Calculated properties

Within PET-OMat-S+D3(BJ) (machine-learned potential), a sheet of BiSbSeTe2 (R3m) (1 layer) is found to have a heat of formation of -0.14 eV per atom. Within DFT (r2SCAN), Al3NbTi2 (P-3m1, No. 164) is found to have a heat of formation of -0.31 eV per atom. Within DFT (r2SCAN), Ga3Mn2 (P4/m, No. 83) is found to have a heat of formation of -0.16 eV per atom. In2IrMg4Ni (P-6m2, No. 187) was studied in r2SCAN+rVV10, where its heat of formation equals -0.24 eV per atom. CoFe10Mn2Ni (Amm2, No. 38) was studied in SOGGA (remark: doubtful: it includes the strain energy of another functional's geometry), where its heat of formation equals 0.05 eV per atom. Mg3SSeSnTe2 (Cm, No. 8) was studied in DFT (PBEsol), where its heat of formation equals -0.84 eV per atom. Within PET-OMat-S (machine-learned potential), Sr2La6LiMg3 (I4mm) is found to have a heat of formation of 0.02 eV per atom. CuOS2Sr2 (Immm, No. 71) was studied in DFT (PBEsol), where its heat of formation equals -1.65 eV per atom. Within DFT (r2SCAN), CdGeIn2Se4 (I-42m, No. 121) is found to have a heat of formation of -0.43 eV per atom. Within PET-OMat-S (machine-learned potential), a two-dimensional crystal of Hf2Se4Te6Zr3 (Cm, No. 8) (thickness 1 layer) (remark: doubtful: it includes the strain energy of another functional's geometry) is found to have a heat of formation of -1.06 eV per atom. Within r2SCAN+D3(BJ)-ATM+SOC, SrBiBS4 (C2/m) (remark: doubtful: it includes the strain energy of another functional's geometry) is found to have a heat of formation of -1.09 eV per atom. NbRuTa2 (Fm-3m, No. 225) was studied in DFT (r2SCAN), where its heat of formation equals -0.29 eV per atom. Within DFT (PBEsol), Sr2BaCd3Pb2Te8 (C2/m) is found to have a heat of formation of -0.77 eV per atom. CTiV2 (Cmcm, No. 63) was studied in DFT (PBEsol), where its heat of formation equals -0.44 eV per atom. Ba2Bi2SY2 (I4/mmm, No. 139) was studied in PET-OMat-S (machine-learned potential), where its heat of formation equals -1.16 eV per atom. Within PET-OMAD-S (machine-learned potential), GeIn2N4Zn (I-42m, No. 121) is found to have a heat of formation of -0.14 eV per atom. CrFe6Mn3Mo2 (Immm, No. 71) was studied in DFT (PBEsol), where its heat of formation equals 0.07 eV per atom. Co5W (P-62m, No. 189) was studied in hybrid DFT (HSE06) (remark: doubtful: it includes the strain energy of another functional's geometry), where its heat of formation equals 0.31 eV per atom. Within DFT (PBEsol), Al2As3Ga (Pmn21, No. 31) is found to have a heat of formation of -0.39 eV per atom. FeNi4Pt4 (I4/mmm) was studied in DFT (r2SCAN) (remark: doubtful: it includes the strain energy of another functional's geometry), where its heat of formation equals -0.19 eV per atom. C4MoTa3 (Pm-3m, No. 221) was studied in RPA@r2SCAN, where its heat of formation equals -0.51 eV per atom. S8Sn3Ti (P2/m, No. 10) was studied in DFT (LDA) (remark: doubtful: it includes the strain energy of another functional's geometry), where its heat of formation equals -0.73 eV per atom. BaSiTe3 (P-1, No. 2) was studied in DFT (r2SCAN), where its heat of formation equals -0.88 eV per atom. Within DFT (LDA), IrPTe (Pca21, No. 29) (remark: doubtful: it includes the strain energy of another functional's geometry) is found to have a heat of formation of -0.47 eV per atom. Within OFR2, Al2CMo3 (P4132, No. 213) (remark: doubtful: it includes the strain energy of another functional's geometry) is found to have a heat of formation of -0.22 eV per atom. Within DFT (PBEsol), Cs2ReFBr5 (I4mm) (remark: not the ground state) is found to have a heat of formation of -1.39 eV per atom. IrMo3Ta4 (Pmmm, No. 47) was studied in hybrid DFT (HSE06), where its heat of formation equals -0.41 eV per atom. Within PET-OMat-S (machine-learned potential), Al2InNi3 (P4/mmm, No. 123) is found to have a heat of formation of -0.46 eV per atom. Within MACE-MPA-0 (machine-learned potential), Ge6S2Se7Sn4Te (Pm, No. 6) (remark: doubtful: it relaxed to a cell whose proportions differ from the given one's by over 8%) is found to have a heat of formation of -0.29 eV per atom. Cs4PdPtTe4 (C2/m) was studied in BLYP, where its heat of formation equals -0.98 eV per atom. Within DFT (PBEsol), AlMgSi3Sr (P3m1, No. 156) is found to have a heat of formation of -0.19 eV per atom. Within DFT (r2SCAN), Mg2OsRuO8 (P2) (remark: doubtful) is found to have a heat of formation of -1.70 eV per atom.